Computed values

Crystal, Case, Method, Remark, Initial-state ΔBE(O 1s) vs. the O mean in the defect-free film [eV], Initial-state chemical shift of the O 1s XPS binding energy from the same atom's defect-free value [eV]
amorphous InGaZnO_x (In/Ga/Zn molar ratio 1/3/6), "O atom (bonded to 2 Ga and 1 Zn; 3.13 Å from the defect) at an O vacancy holding one H (charge -1; as H on metal; the missing O was bonded to 1 Ga and 3 Zn; nearest metals Zn at 1.7 Å, Ga at 1.8 Å, Zn at 2.1 Å, Zn at 2.1 Å and Ga at 3.4 Å)", r2SCAN, "not checked against measurements; a learned potential made the glass; it may ionize in a larger cell; metals trap two of the electrons, and in HSE06 such forms are almost never as stable as charge +1; without the cell's charged background, about 0.2 eV higher per unit of positive charge; with the core hole its sign may differ", 0.14, -0.31
amorphous gallium-zinc oxide (1:5 Ga:Zn), "O atom (bonded to 4 Zn; 3.64 Å from the defect) at interstitial H (charge +1; as a hydroxyl; nearest metals Zn at 2.3 Å, Zn at 2.5 Å, Zn at 2.5 Å, Zn at 2.6 Å and Zn at 2.7 Å)", r2SCAN, "not checked against measurements; a learned potential made the glass; without the cell's charged background, about 0.2 eV higher per unit of positive charge; with the core hole its sign may differ", 0.05, 0.12
amorphous In-Ga-Zn oxide (In:Ga:Zn = 2:3:1), "O atom (bonded to 3 In and 1 Ga; 2.96 Å from the defect) at an O vacancy (charge +2; the missing O was bonded to 2 In and 2 Ga; nearest metals Ga at 2.4 Å, In at 2.5 Å, Ga at 2.6 Å, In at 2.9 Å and In at 3.6 Å)", r2SCAN, "not checked against measurements; a learned potential made the glass; without the cell's charged background, about 0.2 eV higher per unit of positive charge; with the core hole its sign may differ", 1.02, 0.53
amorphous gallium-zinc oxide (2:1 Ga:Zn), "O atom (bonded to 2 Ga and 1 Zn; 2.77 Å from the defect) (the higher in shift of 2 such) at interstitial H (charge -1; as H on metal; nearest metals Ga at 1.6 Å, Ga at 2.7 Å, Zn at 3.0 Å, Zn at 3.0 Å and Ga at 3.1 Å)", r2SCAN, "not checked against measurements; a learned potential made the glass; usually not the lowest form at this charge; without the cell's charged background, about 0.2 eV higher per unit of positive charge; with the core hole its sign may differ", -0.22, -0.18
amorphous indium-gallium oxide (1:1 In:Ga), "O atom (bonded to 1 In and 2 Ga; 3.43 Å from the defect) at an O vacancy (charge +2; the missing O was bonded to 1 In and 2 Ga; nearest metals Ga at 1.7 Å, Ga at 1.8 Å, In at 2.1 Å, Ga at 2.9 Å and Ga at 3.2 Å)", r2SCAN, "not checked against measurements; a learned potential made the glass; includes a lasting rearrangement of the glass; without the cell's charged background, about 0.2 eV higher per unit of positive charge; with the core hole its sign may differ", 0.02, -0.39
amorphous indium-zinc oxide (1:1 In:Zn), "O atom (bonded to 3 In and 1 Zn; to 2 In and 2 Zn without the defect; 3.58 Å from the defect) at an O vacancy with one H 4.2 Å away (charge +1; as H on metal; the missing O was bonded to 3 In and 1 Zn; the metals nearest to the vacant site are In at 2.0 Å, In at 2.3 Å, In at 2.5 Å, Zn at 2.6 Å and Zn at 2.6 Å)", r2SCAN, "not checked against measurements; a learned potential made the glass; without the cell's charged background, about 0.2 eV higher per unit of positive charge; with the core hole its sign may differ", 0.10, -0.24
amorphous indium-zinc oxide (2:1 In:Zn), "O atom (bonded to 3 In; 3.11 Å from the defect) at an O vacancy holding one H (charge +1; as H on metal; the missing O was bonded to 3 In and 1 Zn; nearest metals In at 2.1 Å, In at 2.2 Å, In at 2.5 Å, Zn at 2.7 Å and In at 3.6 Å)", r2SCAN, "not checked against measurements; a learned potential made the glass; includes a lasting rearrangement of the glass; without the cell's charged background, about 0.2 eV higher per unit of positive charge; with the core hole its sign may differ", -0.17, -0.04
Ga₂O₃ in the amorphous state, "O atom (bonded to 3 Ga; 2.86 Å from the defect) at an O vacancy holding one H (charge -1; as H on metal; the missing O was bonded to 3 Ga; nearest metals Ga at 2.0 Å, Ga at 2.0 Å, Ga at 2.6 Å, Ga at 2.7 Å and Ga at 3.0 Å)", r2SCAN, "not checked against measurements; a learned potential made the glass; metals trap two of the electrons; without the cell's charged background, about 0.2 eV higher per unit of positive charge; with the core hole its sign may differ", -0.03, -0.33
amorphous indium-zinc oxide (1:2 In:Zn), "O atom (bonded to 1 In and 3 Zn; 2.92 Å from the defect) at an O vacancy holding two H (charge +2; as one H on metal and a hydroxyl; the missing O was bonded to 2 In and 2 Zn; nearest metals Zn at 1.9 Å, In at 2.4 Å, Zn at 2.7 Å, In at 2.7 Å and Zn at 3.1 Å)", r2SCAN, "not checked against measurements; a learned potential made the glass; without the cell's charged background, about 0.2 eV higher per unit of positive charge; with the core hole its sign may differ", 0.23, 0.24
amorphous InGaZnO_x (In/Ga/Zn molar ratio 2/1/3), "O atom (bonded to 1 In and 2 Zn; to 1 In and 3 Zn without the defect; 3.16 Å from the defect) at an O vacancy holding one H (charge -1; as H on metal; the missing O was bonded to 3 In and 1 Zn; nearest metals In at 2.0 Å, In at 2.1 Å, Zn at 2.4 Å, Zn at 3.2 Å and Zn at 3.2 Å)", r2SCAN, "not checked against measurements; a learned potential made the glass; it may ionize in a larger cell; metals trap two of the electrons, and in HSE06 such forms are almost never as stable as charge +1; includes a lasting rearrangement of the glass; without the cell's charged background, about 0.2 eV higher per unit of positive charge; with the core hole its sign may differ", -0.62, -0.48
amorphous InGaZnO_x (In/Ga/Zn molar ratio 1/4/1), "O atom (neighbours Ga at 1.84 Å (which has 4 O), Ga at 1.88 Å (5 O), Zn at 1.94 Å (5 O); 2.48 Å from the defect) at interstitial H (charge -1; as H on metal; nearest metals Ga at 1.7 Å, Ga at 1.8 Å, Ga at 2.7 Å, Ga at 2.9 Å and Zn at 3.2 Å)", r2SCAN, "not checked against measurements; a learned potential made the glass; usually not the lowest form at this charge; without the cell's charged background, about 0.2 eV higher per unit of positive charge; with the core hole its sign may differ", -1.16, -0.65
amorphous InGaZnO_x (In/Ga/Zn molar ratio 3/1/1), "O atom (bonded to 3 In and 1 Zn; 3.38 Å from the defect) at interstitial H (charge -1; as H on metal; nearest metals Zn at 1.6 Å, In at 2.3 Å, In at 2.6 Å, Zn at 3.7 Å and Ga at 3.7 Å)", r2SCAN, "not checked against measurements; a learned potential made the glass; usually not the lowest form at this charge; includes a lasting rearrangement of the glass; without the cell's charged background, about 0.2 eV higher per unit of positive charge; with the core hole its sign may differ", 0.19, -0.18
amorphous indium-zinc oxide (5:1 In:Zn), "O atom (bonded to 3 In and 1 Zn; 3.11 Å from the defect) at an O vacancy holding two H (charge +2; as one H on metal and a hydroxyl; the missing O was bonded to 3 In; nearest metals In at 1.9 Å, In at 2.2 Å, In at 2.7 Å, In at 3.1 Å and In at 3.3 Å)", r2SCAN, "not checked against measurements; a learned potential made the glass; without the cell's charged background, about 0.2 eV higher per unit of positive charge; with the core hole its sign may differ", 0.33, 0.48
amorphous In-Ga-Zn oxide (In:Ga:Zn = 5:1:6), "O atom (bonded to 4 Zn; 2.99 Å from the defect) at an O vacancy holding one H (charge -1; as H on metal; the missing O was bonded to 1 In and 2 Zn; nearest metals Zn at 1.9 Å, Zn at 2.0 Å, In at 2.4 Å, In at 2.7 Å and Zn at 2.8 Å)", r2SCAN, "not checked against measurements; a learned potential made the glass; metals trap two of the electrons, and in HSE06 such forms are almost never as stable as charge +1; without the cell's charged background, about 0.2 eV higher per unit of positive charge; with the core hole its sign may differ", -0.10, -0.17
amorphous gallium-zinc oxide (5:1 Ga:Zn), "O atom (bonded to 3 Ga; 3.26 Å from the defect) at interstitial H (charge -1; as a hydroxyl; nearest metals Ga at 2.3 Å, Ga at 2.3 Å, Zn at 3.0 Å, Ga at 3.0 Å and Ga at 3.1 Å)", r2SCAN, "not checked against measurements; a learned potential made the glass; the structure isn't a minimum in HSE06; metals trap two of the electrons; without the cell's charged background, about 0.2 eV higher per unit of positive charge; with the core hole its sign may differ", -0.08, -0.12
amorphous gallium-zinc oxide (1:1 Ga:Zn), "O atom (bonded to 3 Ga; 3.16 Å from the defect) at an O vacancy (charge 0; the missing O was bonded to 2 Ga and 1 Zn; nearest metals Ga at 1.2 Å, Ga at 1.6 Å, Zn at 2.1 Å, Zn at 2.8 Å and Ga at 3.2 Å)", r2SCAN, not checked against measurements; a learned potential made the glass; with the core hole its sign may differ, 0.15, -0.13
amorphous indium-zinc oxide (1:5 In:Zn), "O atom (bonded to 4 Zn; 3.64 Å from the defect) at interstitial H (charge -1; as H on metal; nearest metals Zn at 1.7 Å, Zn at 1.8 Å, Zn at 2.2 Å, Zn at 2.7 Å and Zn at 2.7 Å)", r2SCAN, "not checked against measurements; a learned potential made the glass; usually not the lowest form at this charge; without the cell's charged background, about 0.2 eV higher per unit of positive charge; with the core hole its sign may differ", 0.15, -0.05
amorphous InGaZnO_x (In/Ga/Zn molar ratio 1/2/1), "O atom (bonded to 1 In, 1 Ga and 1 Zn; 2.97 Å from the defect) at interstitial H (charge +1; as a hydroxyl; nearest metals Zn at 2.3 Å, In at 2.4 Å, Ga at 2.6 Å, In at 2.6 Å and Ga at 2.8 Å)", r2SCAN, "not checked against measurements; a learned potential made the glass; without the cell's charged background, about 0.2 eV higher per unit of positive charge; with the core hole its sign may differ", -0.21, 0.10
amorphous InGaZnO4 (cooled at 3 K/ps), "O atom (bonded to 1 Ga and 2 Zn; 3.61 Å from the defect) at an O vacancy holding one H (charge +1; as H on metal; the missing O was bonded to 2 In and 2 Zn; nearest metals Zn at 1.9 Å, In at 2.0 Å, Zn at 2.3 Å, In at 2.4 Å and Ga at 3.4 Å)", r2SCAN, "not checked against measurements; a learned potential made the glass; without the cell's charged background, about 0.2 eV higher per unit of positive charge; with the core hole its sign may differ", -0.23, 0.00
amorphous indium-gallium oxide (1:2 In:Ga), "O atom (bonded to 1 In and 2 Ga; 3.56 Å from the defect) at an O vacancy (charge 0; the missing O was bonded to 1 In and 2 Ga; nearest metals Ga at 1.2 Å, In at 2.2 Å, Ga at 2.6 Å, Ga at 2.8 Å and Ga at 3.5 Å)", r2SCAN, not checked against measurements; a learned potential made the glass; with the core hole its sign may differ, -0.50, -0.01
amorphous In-Ga-Zn oxide (In:Ga:Zn = 5:1:3), "O atom (bonded to 1 In, 1 Ga and 1 Zn; 2.74 Å from the defect) at an O vacancy holding one H (charge -1; as H on metal; the missing O was bonded to 1 In, 1 Ga and 1 Zn; nearest metals Zn at 1.5 Å, In at 2.1 Å, Ga at 2.5 Å, Zn at 3.3 Å and Zn at 3.4 Å)", r2SCAN, "not checked against measurements; a learned potential made the glass; it may ionize in a larger cell; metals trap two of the electrons, and in HSE06 such forms are almost never as stable as charge +1; without the cell's charged background, about 0.2 eV higher per unit of positive charge; with the core hole its sign may differ", -0.34, -0.10
amorphous indium-gallium oxide (2:1 In:Ga), "O atom (bonded to 4 In; to 3 In without the defect; 2.53 Å from the defect) at an O vacancy (charge +2; the missing O was bonded to 2 In and 1 Ga; nearest metals Ga at 1.9 Å, In at 2.5 Å, In at 2.8 Å, In at 3.2 Å and In at 3.6 Å)", r2SCAN, "not checked against measurements; a learned potential made the glass; includes a lasting rearrangement of the glass; without the cell's charged background, about 0.2 eV higher per unit of positive charge; with the core hole its sign may differ", 0.21, 0.30
amorphous InGaZnO_x (In/Ga/Zn molar ratio 2/1/2), "O atom (bonded to 1 In and 2 Ga; to 2 In and 2 Ga without the defect; 3.16 Å from the defect) at an O vacancy (charge +2; the missing O was bonded to 1 In, 1 Ga and 1 Zn; nearest metals Ga at 1.9 Å, Zn at 2.0 Å, In at 2.6 Å, Ga at 3.3 Å and Ga at 3.3 Å)", r2SCAN, "not checked against measurements; a learned potential made the glass; includes a lasting rearrangement of the glass; without the cell's charged background, about 0.2 eV higher per unit of positive charge; with the core hole its sign may differ", 0.25, 0.03
amorphous In-Ga-Zn oxide (In:Ga:Zn = 4:2:3), "O atom (bonded to 2 In, 1 Ga and 1 Zn; 2.54 Å from the defect) at an O vacancy with one H 3.7 Å away (charge -1; as H on metal; the missing O was bonded to 1 In, 1 Ga and 2 Zn; the metals nearest to the vacant site are Zn at 1.6 Å, In at 2.0 Å, In at 2.2 Å, Zn at 2.3 Å and Ga at 3.0 Å)", r2SCAN, "not checked against measurements; a learned potential made the glass; it may ionize in a larger cell; metals trap two of the electrons, and in HSE06 such forms are almost never as stable as charge +1; without the cell's charged background, about 0.2 eV higher per unit of positive charge; with the core hole its sign may differ", 0.23, 0.32
amorphous In-Ga oxide (In:Ga = 1:5), "O atom (bonded to 3 Ga; 2.68 Å from the defect) at interstitial H (charge -1; as H on metal; nearest metals Ga at 1.5 Å, In at 2.2 Å, Ga at 2.7 Å, Ga at 3.1 Å and Ga at 3.2 Å)", r2SCAN, "not checked against measurements; a learned potential made the glass; usually not the lowest form at this charge; without the cell's charged background, about 0.2 eV higher per unit of positive charge; with the core hole its sign may differ", 0.17, -0.07
amorphous InGaZnO_x (In/Ga/Zn molar ratio 4/1/1), "O atom (bonded to 2 In and 1 Zn; 3.69 Å from the defect) at interstitial H (charge -1; as a hydroxyl; nearest metals In at 2.5 Å, In at 2.7 Å, In at 2.8 Å, In at 3.2 Å and In at 3.3 Å)", r2SCAN, "not checked against measurements; a learned potential made the glass; metals trap two of the electrons, and in HSE06 such forms are almost never as stable as charge +1; includes a lasting rearrangement of the glass; without the cell's charged background, about 0.2 eV higher per unit of positive charge; with the core hole its sign may differ", -0.53, 0.07
amorphous gallium-zinc oxide (1:2 Ga:Zn), "O atom (neighbours Ga at 1.82 Å (which has 4 O), Zn at 1.93 Å (4 O), Zn at 2.10 Å (5 O); 2.74 Å from the defect) at interstitial H (charge -1; as H on metal; nearest metals Zn at 1.6 Å, Zn at 1.7 Å, Zn at 2.9 Å, Zn at 3.1 Å and Ga at 3.2 Å)", r2SCAN, "not checked against measurements; a learned potential made the glass; usually not the lowest form at this charge; without the cell's charged background, about 0.2 eV higher per unit of positive charge; with the core hole its sign may differ", -0.78, -0.81
amorphous InGaZnO_x (In/Ga/Zn molar ratio 1/1/2), "O atom (bonded to 1 Ga and 2 Zn; 3.66 Å from the defect) at interstitial H (charge -1; as a hydroxyl; nearest metals Zn at 2.5 Å, Ga at 2.5 Å, Zn at 2.6 Å, Ga at 2.7 Å and Zn at 2.8 Å)", r2SCAN, "not checked against measurements; a learned potential made the glass; metals trap two of the electrons, and in HSE06 such forms are almost never as stable as charge +1; includes a lasting rearrangement of the glass; without the cell's charged background, about 0.2 eV higher per unit of positive charge; with the core hole its sign may differ", -0.23, 0.04
amorphous In2O3, "O atom (bonded to 3 In; 2.69 Å from the defect) at an O vacancy holding one H (charge +1; as H on metal; the missing O was bonded to 4 In; nearest metals In at 2.2 Å, In at 2.3 Å, In at 2.3 Å, In at 2.6 Å and In at 3.9 Å)", r2SCAN, "not checked against measurements; a learned potential made the glass; without the cell's charged background, about 0.2 eV higher per unit of positive charge; with the core hole its sign may differ", 0.00, 0.35
amorphous In-Ga-Zn oxide (In:Ga:Zn = 3:2:1), "O atom (bonded to 2 In and 1 Ga; 2.82 Å from the defect) at interstitial H (charge -1; as H on metal; nearest metals Ga at 1.6 Å, Zn at 1.8 Å, Ga at 2.9 Å, Ga at 3.2 Å and In at 3.4 Å)", r2SCAN, "not checked against measurements; a learned potential made the glass; usually not the lowest form at this charge; without the cell's charged background, about 0.2 eV higher per unit of positive charge; with the core hole its sign may differ", -0.39, -0.13